Simulation summary

compound & symmetry & system & functional & remark & result \\
\hline
amorphous gallium zinc oxide with an atomic Ga:Zn ratio of 1:1 & - & O atom (bonded to 1 Ga and 3 Zn at 1.86 to 2.25 Å), defect-free, quenched sample 7 & r2SCAN with semicore states & such values missed their lab check; a learned potential made the glass & oxygen-17 quadrupolar coupling C_Q 2.30 MHz \\
corundum (aluminum(III) oxide) & - & complex formed by a Ga-for-Al substitution and a H interstitial defect, net spin 1 μB at charge 0 and 0 μB at charge -1 & DD-r2SCAN + one-dimensional multiphonon theory with HSE06 coupling & one charge is never the lowest (negative U); such values missed their lab check badly, and real capture can be far faster & direct nonradiative multiphonon electron capture cross section at room temperature, initial charge state 0 4.3e-18 cm² \\
hydroxylated rutile SnO2(110), with 4.7 terminal OH and 4.7 bridging OH per nm² & - & ordered monolayer of the silanetriol C6H8O3Si (O-H* + R-Si(OH)3 → O-Si(OH)2R* + H2O, R = phenyl), 4.66 molecules per nm², 2 per cell & rev-vdW-DF2 & this kind of calculation missed its lab check; sensitive to the slab's thickness; such tilts were far too large; the silanes aren't cross-linked; includes a rearrangement of the surface & average angle between the molecular tails and the surface normal 14 deg \\
clean bixbyite In$_2$O$_3$(111) surface & - & surface In atom (bonded to 5 O, and to Cl of the adsorbate; 0.8 Å below the adsorbate-free surface's top heavy atom) beside reacted ZrCl4 (split into Cl3Zr (on In and O) and Cl (on In)), coverage 0.56 per nm² & r2SCAN+rVV10 & other products may be lower & minimum bond distance r$_{min}$(In–O) 2.12 Å; max. In-O bond distance 2.23 Å; d(In–Cl_ads) 2.82 Å \\
tantalum at a Σ5 coincidence-site-lattice symmetric tilt boundary in fcc Ir, (310) plane and [001] tilt axis & - & 1.07 solute atoms per nm² & r2SCAN meta-GGA & this method missed its lab check & minimum segregation energy over all sites, relative to the most stable bulk Ir site (negative if bound) -0.35 eV \\
monoclinic HfO2 & P21/c & vacancy of Hf next to interstitial H, net spin 1 μB at charge -2 and 0 μB at charge -3 & DD-r2SCAN & one charge is never the lowest (negative U); the carrier changes its orbital on the way; such barriers missed their lab check, and real ones can be far lower & height of the crossing point above the initial-state minimum in the configuration coordinate diagram, electron capture at q = -2 1.59 eV; Marcus barrier for electron capture in charge state -2 1.42 eV \\
zirconium(IV) carbide & Fm$\bar{3}$m, no. 225 & Li diffusing by the vacancy mechanism, on Zr's site, paired with a vacancy of Zr & r2SCAN meta-GGA & not checked against measurements & binding energy of the solute–vacancy pair (positive values mean binding) 2.88 eV \\
aqueous cleavage of the Si-Cl bond of Si(SiH3)3-Cl (a cluster model of silicon after a halogen's etch) by HO2⁻ (keeping its O-O bond) & - & 3 further explicit waters, etchant at 1 mol/L, an alternative to the lowest path found, associative path & ωB97M-V/SMD//B3LYP-D4 & this method missed its lab check; rough, as a constrained structure stands in for a saddle & Gibbs free energy barrier at 25 °C (largest rise from the reactants or any preceding minimum) 23.1 kJ mol⁻¹ \\
bare Ge(100), with buckled dimers (p(2×2)) & - & surface Ge atom (bonded to 3 Ge, and to B of the adsorbate; 0.4 Å below the adsorbate-free surface's top heavy atom) beside intact adsorbed BCl3, coverage 0.78 per nm² & r2SCAN on r2SCAN+rVV10 geometries & partly dissociated, with a bond stretched by over 18%; at best metastable, as a reacted form is lower & ground-state QTAIM charge of Ge 0.13 e; final-state Bader charge of Ge, including the core-hole charge -0.27 e \\
step CH$_3$CH$_2$OH* → CH$_3$CH$_2$O* + H* on DMBD-precovered Ru(0001) (1.3 DMBD/nm²) & - & 1.59 nm² cell, dmbd: 2,3-dimethylbutadiene & RPBE//rev-vdW-DF2 & any barrier to entering the layer is left out & apparent activation barrier, referenced to the gas-phase reactant 0.94 eV \\
the aqueous equilibrium [Fe(C3H4N2)(H2O)5]²⁺ + C3H4N2 ⇌ [Fe(C3H4N2)2(H2O)4]²⁺ + H2O & - & ligand, in any protonation state: pyrazole & ωB97M-V/SMD//B3LYP-D4 with 12 explicit outer waters & this method missed its lab check; the method's mean absolute error on like measurements is 2.5 log units & log10 of the association constant at 25 °C 0.8; standard-state reaction Gibbs free energy (25 °C) -4.3 kJ mol⁻¹ \\
β-Si$_3$N$_4$(0001) slab with 6.0 F and 6.0 NH per nm² on its surface & - & surface Si atom (bonded to F and 2 N, and to O of the adsorbate; 1.1 Å below the adsorbate-free surface's top heavy atom) beside adsorbed atomic O, coverage 0.67 per nm² & r2SCAN ΔSCF on r2SCAN+rVV10 geometries & its lab check passed, but had no case like this; a bond of the surface opens & Si 2p3/2 binding energy (referenced to the vacuum level of the adsorbate-free surface, calibrated to one measured line) 107.72 eV; ΔE$_B$(Si 2p3/2) relative to the substrate line 0.93 eV; initial-state Si 2p3/2 chemical shift referenced to the substrate signal 0.44 eV; final-state contribution to the Si 2p3/2 core-level shift relative to the substrate peak 0.49 eV \\
H_i defect in amorphous In-Ga-Zn oxide, cation ratio In:Ga:Zn = 2:1:3 & - & 162-atom sample no. 1 & HSE06 (relaxed in HSE06) & a learned potential made the glass; the activation energy is too high, to judge by measurements & long-range diffusion barrier relative to the most stable site, q = +1 1.35 eV \\
hydroxylated α-cristobalite SiO$_2$(101) (single silanols, 4.9 OH/nm²) & - & band of the Si-O stretch of OH bonded to Si (mixed with the bend of OH bonded to Si; motion of the slab's own bonds; the lower in wavenumber of 2 such; one mode per cell) at the reacting site after the step O-H* + Hf(MeCp)2Me(OMe) → O-Hf(MeCp)2Me* + MeOH, 1.6 nm² cell & DFT (PBEsol) & the product may have lower forms & mean internuclear distance r of the bonds taking part in the stretch 1.632 Å \\
orthorhombic Hf$_{0.5}$Zr$_{0.5}$O$_2$ sandwiched between two TiN(111) electrodes & - & added Cl atom (bonded to 3 Ti at 2.46 to 2.60 Å and 2 Zr at 2.49 to 2.53 Å; 1.6 Å into the orthorhombic Hf0.5Zr0.5O2 from the electrode's outer plane that the polarization points towards) at Cl on O's site (1.6 Å into the orthorhombic Hf0.5Zr0.5O2 from the electrode's outer plane that the polarization points towards) in a stack & r2SCAN meta-GGA & one small model of the interface; includes a wider rearrangement of the stack; atoms move off their sites; the stack's own moments are left out & ground-state QTAIM charge of Cl -0.94 e; electron gain on the core-hole atom in bands within about 1 eV of the Fermi level 0.05 \\
adlayer of Cp on Mo/Si-terminated tetragonal MoSi2(110) & - & 1.61 nm² cell & rev-vdW-DF2 & - & electron work function at a surface coverage of 0.6 nm⁻² 4.05 eV; layer-averaged Bader charge of the adsorbates at a surface density of 0.6 nm⁻² -0.31 e; electron work function at a surface coverage of 1.2 nm⁻² 3.74 eV; layer-averaged Bader charge of the adsorbates at a surface density of 1.2 nm⁻² -0.34 e; electron work function at a surface coverage of 1.9 nm⁻² 3.62 eV; layer-averaged Bader charge of the adsorbates at a surface density of 1.9 nm⁻² -0.63 e \\
free-standing Hf$_{0.5}$Zr$_{0.5}$O$_2$ slab (parent phase: monoclinic P21/c, orientation: ($\bar{1}$11), cation layers: 6) & - & Hf and Zr in alternate planes, with 2 H2O taken up on each face, doped with 1 Si for Hf per 44 Å² cell, dopants in the middle layers & LDA on r2SCAN+rVV10 geometries & not checked against measurements; sensitive to the arrangement of H; its sign can depend on which middle layer the dopants took & dopant-induced change in the vacuum energy difference across the slab (surface with higher E$_{vac}$ before doping minus the opposite surface) -0.43 eV \\
silicon-germanium bond oxidation by an aqueous etchant of H$_2$O$_2$ plus HF in the SiH(OH)$_2$-GeH$_3$ cluster used to model SiGe & - & 3 further explicit waters, etchant at 1 mol/L, its parts already together, multistep oxidation & ωB97M-V/SMD//B3LYP-D4 & this method missed its lab check & relative electronic energy of the pre-reactive complex (separated reactants set to zero) -46.2 kJ mol⁻¹; TS1 electronic energy relative to infinitely separated reactants (Si-O bond forming, H transferring) 15.1 kJ mol⁻¹; electronic energy of INT1 (adduct) relative to the isolated reactants 7.7 kJ mol⁻¹; E$_{el}$(TS2, H transfer) − E$_{el}$(separated reactants) 27.2 kJ mol⁻¹; ΔE$_{elec}$ of INT2 (adduct) vs. separated reactants -10.3 kJ mol⁻¹; electronic energy of the third transition state relative to the separated reactants (Ge-O forms, Si-Ge breaks, O-O breaks and H transfer) 42.3 kJ/mol \\
zirconium boride & P6/mmm, no. 191 & In diffusing by the vacancy mechanism, on Zr's site, paired with a vacancy of Zr, rich limits set by the pure elements or spontaneous vacancies, ignoring other compounds & r2SCAN meta-GGA & this method missed its lab check; may not be converged with the cell's size; diffusion in real samples may be far faster & activation energy of diffusion with equilibrium vacancies, Zr-rich 10.28 eV; activation energy of diffusion with equilibrium vacancies, B-rich 7.08 eV \\
a regular Si-Si bond with added 2 F near the interface of SiO2 on Si0.75Ge0.25(001) strained to Si & - & 1.5 Å into the Si0.75Ge0.25 from interface 1 & r2SCAN meta-GGA & one site in one model; one charge is only metastable; includes a wider rearrangement of the stack; the same calculation in HSE06 missed its lab check & thermodynamic charge transition level ε(+2/+1) referenced to the Si$_{0.75}$Ge$_{0.25}$ valence band maximum -0.22 eV \\
β-Ga2O3 & C2/m & Ge on Ga's site next to N on O's site, charge +1, spin 1/2, on the Ga site with 4 O at a mean 1.84 Å and the O site with 3 Ga at a mean 1.87 Å, about C1 symmetry, nucleus: Ga with 3 O at 1.83 to 1.86 Å and 1 N at 1.91 Å, 1.91 Å from the atom with the most spin & HSE06 hybrid DFT & - & ⁶⁹Ga nuclear quadrupole coupling eQV_zz/h 16.8 MHz; η$_Q$ 0.44; Voronoi atomic spin population ρ -0.003 electrons; s-orbital spin population in the atom's PAW sphere -0.006 electrons; spin-up minus spin-down p occupation in the atom's PAW sphere -0.010 electrons; N$_d$↑ − N$_d$↓ in the atom's PAW sphere 0.007 electrons \\
(101) facet of ZnF$_2$ & - & top Zn atom (originally bonded to 5 F) carrying 2 Cl (the surface has 2 F fewer), 1.32 nm² cell & r2SCAN+rVV10 & a state may be metastable & Bader partial charge on the zinc atom 1.38 e; summed ligand Bader charge -1.18 e; outward shift of the Zn atom 0.10 Å; minimum Zn-surface bond length 2.00 Å; residual coordination number of the Zn atom to the surface 3 \\
periclase (magnesium monoxide) & - & complex formed by a Ga-for-Mg substitution and a Sc-for-Mg substitution, charge -1, spin 1/2, about C2v symmetry, nucleus: Sc with 6 O at 2.15 to 2.32 Å, part of the defect and with the most spin & r2SCAN on HSE06 geometries & transition-metal guests' couplings missed their lab check; the orbital term is left out, and may be large & ⁴⁵Sc isotropic hfc constant -45.4 MHz; (A$_∥$ − a$_{iso}$)/2 for the ⁴⁵Sc nucleus -32.5 MHz \\
4H-carborundum & P6$_3$mc, no. 186 & complex formed by a Ga-for-Si substitution and a C vacancy, 4H polytype, charge 0, spin 1/2, on the hexagonal site of Si and the quasi-cubic site of C, about Cs symmetry, nucleus: Si with 4 C at 1.88 to 1.89 Å, 3.03 Å from the atom with the most spin, mean of 2 alike & DD-PBE0 on HSE06 geometries & the isotropic part lacks core polarization & ²⁹Si isotropic hyperfine coupling constant -23.2 MHz; ²⁹Si dipolar hyperfine coupling T (A∥ = a$_{iso}$ + 2T) -2.83 MHz \\